Formula, Symmetry, System, Functional, Remark, Result
single Cu atom adsorbed on Pt(111), -, -, r²SCAN+rVV10, the program warned about an electronic state, "adatom–Pt bond length (shortest) at the most stable site 2.47 Å; adatom height at the lowest-energy site, relative to the outermost atom of the clean surface 1.82 Å; Bader charge in the most favourable adsorption site 0.39 e; size of the adatom's Hirshfeld spin moment at its lowest-energy binding site 0.00 μ_B; hcp versus fcc hollow energy difference, hcp minus fcc 0.074 eV"
"dried amorphous SiO2, with strained, exposed Si and 1.4 free OH per nm²", -, "C atom (bonded to 2 C and S) of intact adsorbed PhSH, coverage 0.69 per nm²", r²SCAN ΔSCF on r²SCAN+rVV10 geometries, "its lab check passed, but had no case like this; one small patch, and a learned potential made the glass; the surface is metastable, as it has a lower form", binding energy E_b of the carbon 1s level with respect to the vacuum level of the surface without adsorbates (calibrated to one measured line) 291.74 eV
N on O's site in amorphous InGaZnO4 (cooled at 3 K/ps), -, "at an O site originally bonded to Ga at 1.87 Å, Zn at 2.06 Å, In at 2.12 Å", HSE, "a learned potential made the glass; not checked against measurements, and a related check on crystals missed; one site in one model", "energy change on filling the oxygen vacancy from ½N2 (charge 0 before and -1 after, Fermi level at the conduction band edge, negative if favourable) -0.10 eV; energy change on filling the oxygen vacancy from ½N2 (charge +2 before and -1 after, Fermi level at the conduction band edge, negative if favourable) -0.28 eV"
Si(100)-(2×1) with Cl-Si-Si-Cl surface dimers (one Cl per dimer atom), -, "reaction SiH3Me → SiH2Me* + H* (opening one of the surface's Si-Si bonds; SiH3Me = methylsilane), 1.18 nm² cell", optB88-vdW//r²SCAN+rVV10, not checked against measurements, "final-state energy with products adsorbed, relative to reactants at infinite separation 0.66 eV"
NiSi2, Fm-3m, "(210) surface, outer planes as cut: Si2/Ni/Si2/Ni at depths of 0.0/0.6/1.2/1.8 Å", rev-vdW-DF2, not checked against measurements; in this method the crystal is unstable against its neighbouring phases, γ_surf (at mid-range chemical potentials) 1.36 J/m^2; γ_surf (Si-poor limit) 1.36 J/m^2; γ_surf (Si-rich limit) 1.36 J/m^2
the gas-phase dissociative ionization e⁻ + TiCp(OH) → Ti(OH)⁺ + Cp + 2 e⁻, -, -, ωB97M-V//ωB97X-D3(BJ), "not checked against measurements; unsure, as CCSD(T) disagrees", thermochemical onset at 0 K 10.87 eV
hydroxylated (-111) surface of monoclinic HfO2 with 2.3 terminal OH/nm² and 2.3 bridging OH/nm², -, "band of the O-H stretch of OH bonded to Hf and Zn (one mode per cell) at the reacting site after the step O-H* + ZnEt2 → O-ZnEt* + C2H6, 1.3 nm² cell", rev-vdW-DF2, not checked against measurements; the product may have lower forms, IR band intensity per simulation cell (electric field along the surface normal) 5.9 km/mol
"SOCl2 on θ = 0.25 ML O (hcp hollows, 2×2) on Ru(0001)", -, "coverage 0.99 per nm², reacted: split into SO (on Ru) and 2 × Cl (on Ru), 2 S-Cl bonds opened", vdW-DF2, not checked against measurements; other products may be lower, "energy of reactive adsorption from the gas phase, negative for exothermic adsorption -4.01 eV"
aqueous-phase scission of the silicon–oxygen bond in Si(OSiH3)F2-OSiH3 (a molecular model for SiO2) by the H2PO4⁻ ion, -, "3 further explicit waters, etchant at 1 mol/L, a second alternative to the lowest path found, associative path", PBE0-D3(BJ)/SMD//B3LYP-D4, this method missed its lab check, largest free energy barrier at 25 °C measured from the reactants or any preceding minimum 47.1 kJ mol⁻¹
(110)-oriented copper with a clean surface, -, "etch step SF6(g) → 2 F (each on 2 Cu) + SF4 (on 1 Cu), where the SF4 is held only through its F, with no bond from its S to the surface (SF6 breaking its S-F bond), 1.08 nm² cell", r²SCAN+rVV10, -, "r(F-S) at the TS, bond broken 1.70 Å; lower bound on the imaginary frequency of the first-order saddle point 311 1/cm"
Al3Ti, I4/mmm, "ruthenium-for-aluminum substitution (Ru(Al)), the 2b Al site, D022 structure", LAK + defect scattering theory, not checked against measurements, "average residual resistivity per at.% over crystal directions, dilute limit 31.9 μΩ cm per at.%"
wurtzite GaN, -, "complex of an arsenic-for-nitrogen substitution and an arsenic-for-nitrogen substitution (As(N)–As(N)), in its lowest form at each charge", HSE, not checked against measurements, "hydrostatic strain-induced shift in formation energy for charge state q = +2 at ΔV/V = -1.5%, with E_F at the valence band maximum 607 meV; hydrostatic strain-induced shift in formation energy for charge state q = +2 at ΔV/V = +1.5%, with E_F at the valence band maximum -592 meV; change in defect formation energy at -2% biaxial strain in the (001) plane for charge state +2, with the Fermi level at the VBM 1041 meV; change in defect formation energy at +2% biaxial strain in the (001) plane for charge state +2, with the Fermi level at the VBM -762 meV; change in defect formation energy at -1% strain under uniaxial stress along [100] for charge state +2, most favorable orientation, Fermi level at the VBM 80 meV; change in defect formation energy at +1% strain under uniaxial stress along [100] for charge state +2, most favorable orientation, Fermi level at the VBM -188 meV"
aqueous-phase scission of the gallium–arsenic bond in Ga(OH)2(H2O)-AsH2 (a molecular model for GaAs) by the OH⁻ ion, -, "1 further explicit water, etchant at 1 mol/L, hydrolysis", PBE0-D3(BJ)/SMD//B3LYP-D4, "this method missed its lab check; the metal has fewer neighbors than in many solids, so may react far more easily than its film; the metal may hold too few waters; with so few waters the separated reactants lie too high, so the etchant seems too reactive; ωB97M-V's barriers on metals are below measured ones", largest free energy barrier at 25 °C measured from the reactants or any preceding minimum 93.8 kJ mol⁻¹; log10 of the Eyring rate constant per bond (s⁻¹) at 25 °C and 1 M etchant -3.6
the reaction C2H2* → 2 CH* on Al/Co-terminated CoAl(110), -, -, r²SCAN+rVV10//rev-vdW-DF2, not checked against measurements; the slab's lower magnetic state isn't used, reaction energy with each species adsorbed separately 0.37 eV
charge-compensated La/Si co-doped polar orthorhombic Hf0.5Zr0.5O2 (Pca2_1) with La on 12.5% and Si on 6.25% of cation sites and vacancies on 3.12% of O sites, -, "stress-free, one quasi-random Hf13Zr13La4Si2O62 cell", HSE, not checked against measurements; the polar phase is strongly distorted, lattice parameter a 5.357 Å; b-axis lattice parameter 5.122 Å; lattice constant c 5.140 Å
RuAl, Pm-3m, zinc-for-aluminum substitution (Zn(Al)), r²SCAN, not checked against measurements, "defect formation energy of dissolved Zn, chemical potentials fixed by bulk Zn and bulk Al 1.74 eV"
InP (F-43m) with O on 1.56% of the P sites (3.1×10²⁰ cm⁻³), -, "periodic array of neutral dopants, at the undoped r2SCAN+rVV10 lattice, no spin-orbit coupling", LAK on r²SCAN geometries, not checked against measurements; the conduction band edge is ill-defined, shift with doping of the lowest-lying state of the split conduction band minimum (CBM) -0.758 eV; spectral weight of the lowest sublevel of the split CBM 29 %; doping-induced shift of the second-lowest level of the split conduction band edge 0.201 eV; fraction of conduction-band-edge spectral weight in the second lowest of the split levels 67 %
hexagonal La2O3, -, silver in an interstitial position (Ag(i)), r²SCAN, -, d_NN(Ag–O) at q = +3 2.28 Å; d_NN(Ag–O) at q = +2 2.26 Å; d_NN(Ag–O) at q = +1 2.43 Å; d_NN(Ag–O) at q = -1 2.54 Å
the reaction (CH3)3CNH2* → (CH3)3CNH* + H* on Mo/N-terminated β-Mo2N(001), -, -, optB88-vdW//rev-vdW-DF2, the same calculation in rev-vdW-DF2 missed its lab check, energy barrier for the surface reaction from the adsorbed initial state 1.09 eV; saddle-point energy with respect to the gaseous reactant -0.58 eV
ZrO2 (polar orthorhombic Pca2₁) doped with Cr on 18.8% of the cation sublattice and charge-balanced by vacancies on 4.69% of O sites, -, "stress-free, one quasi-random Zr26Cr6O61 cell, single domain, axis 1 the long one and 3 along the polarization as counted from fluorite", GGA-PBEsol, not checked against measurements, "piezoelectric strain constant d33 -6.1 pm/V; piezoelectric strain constant d31 0.9 pm/V; piezoelectric strain constant d32 -2.1 pm/V; piezoelectric strain constant d15 -5.8 pm/V; piezoelectric strain constant d24 6.6 pm/V; d33,f with in-plane substrate clamping, along c -6.19 pm/V"
gaseous BEt2⁻, -, anion of: diethylboron, ωB97M-V//ωB97X-D3(BJ), -, ground-state 2S + 1 value 1
gaseous SiH2Et2, -, name: diethylsilane, ωB97M-V without VV10//ωB97X-D3(BJ), -, μ 0.80 D
reaction Ir(acac)3(g) + 3/2 SiH(CH3)3(g) → Ir(s) + 3/2 SiH3OC(CH3)(CHC(CH3)(O))(g) + 3/2 Hacac(g) + 9/4 C2H4(g), -, "Hacac: acetylacetone (enol), acac: acetylacetonate", optB88-vdW//rev-vdW-DF2, "this method missed its lab check, putting depositions too far uphill", "reaction energy (electronic) 2.85 eV; ΔG_rxn (200 °C, each gas at 1 bar) 0.31 eV; ΔG_rxn (300 °C, each gas at 1 bar) -0.14 eV; ΔG_rxn (400 °C, each gas at 1 bar) -0.59 eV"
alpha-Al2O3, -, "complex of a calcium-for-aluminum substitution and a carbon-for-aluminum substitution (Ca(Al)–C(Al)), charge 0, C1 symmetry, local vibrational mode: the 3rd highest of 3, mostly of atoms other than the defect's C", r²SCAN, "its lab check passed, but had no case like this", change in harmonic wavenumber when the defect's carbon-12 atom is replaced by carbon-13 -2.8 1/cm
interstitial H at the coincidence interface of Si-terminated CoSi2(111) with N-terminated wurtzite AlN(000-1), -, "one solute atom per 1.10 nm², matched at 9:13 surface cells, rotated by 13.9°, AlN strained by 0.7% and 0.7%", RPBE, "the same calculation in r2SCAN missed its lab check; an idealized interface, with no sites tried inside the AlN; the conductor would break within itself first", "ΔW_sep per solute atom (Rice-Wang), solute on the CoSi2 fracture surface, negative for embrittlement 0.01 eV"
electron-induced dipolar dissociation of gaseous AsFBr into Br⁻ and AsF⁺, -, -, B2GP-PLYP-D3(BJ)//ωB97X-D3(BJ), not checked against measurements, thermochemical onset at 0 K 8.75 eV
O vacancy with added H near the amorphous HfO2/amorphous In2O3 interface, -, 0.6 Å into the amorphous In2O3 from interface 1, r²SCAN, one site in one model; a lower structure may be missing; the passivant doesn't stay bonded at the defect; includes a wider rearrangement of the stack; not checked against measurements, "binding energy (positive if bound) relative to interstitial H 4.9 Å into the amorphous In2O3, Fermi level at the VBM of amorphous In2O3 -0.48 eV; H binding energy relative to interstitial H 4.9 Å into a-In2O3, positive if bound, E_F at the CBM of a-In2O3 -0.48 eV"
the gas-phase dissociative ionization e⁻ + CFBr3 → CFBr2 + Br⁺ + 2 e⁻, -, -, r²SCAN-D4//ωB97X-D3(BJ), -, thermochemical onset at 0 K 14.19 eV
beta-Si3N4, P63/m, "complex of a vacant nitrogen site and a phosphorus-for-silicon substitution (Va(N)–P(Si)), charge +1, spin 1/2, on the N site with 3 Si at a mean 1.74 Å, about C1 symmetry", DD-PBE0 on HSE06 geometries, this charge is never the stable one, total spin-up minus spin-down population of the N atoms 0.33 electrons; total spin-up minus spin-down population of the P atoms 0.29 electrons; total spin-up minus spin-down population of the Si atoms 0.38 electrons
splitting of AlH(CH3)2* into AlH(CH3)* and CH3* on the aluminum-terminated (001) face of theta-CuAl2 after preadsorption of 21.9 copper atoms per square nanometer, -, 1.46 nm² cell, harmonic transition-state theory on RPBE//rev-vdW-DF2, "the surface itself rearranges; a bond is so stretched that an adsorbate may be little more than its pieces; the layer rearranges into a lower form than its reference; an adsorbed state may be short-lived; the layer has a lower arrangement that the search missed; counts from the reactant's rearranged layer; the top may be too high, as its layer is in a higher form than the reactant's; the layer is metastable", "300 °C reverse rate constant per site at unit coverages, log10(k/s⁻¹) 10.9"
dissociation step *SiH3OH → *SiH3 + *OH on the (321) facet of Mo, -, -, rev-vdW-DF2, it probably has a faster way to split, "d_TS(O-Si), breaking bond 2.41 Å; magnitude of the imaginary frequency at the transition state in the rigid-slab approximation 107 1/cm; net QTAIM charge on the adsorbate in the transition state -1.03 e; change in forward activation energy on including zero-point energy -0.04 eV"
F on the O site of an amorphous ZrO2 film stacked between Pt(111) electrodes, -, "2.4 Å from the electrode's outer plane at interface 1, at a site bonded to 1 Pt + 3 Zr, 9.9×10¹³ per cm²", GGA-PBEsol, one site in one model; includes a wider rearrangement of the stack; another form of the defect shifts it differently; only its sign was checked against measurements, electron barrier shift (positive for an increase in effective work function) -0.01 eV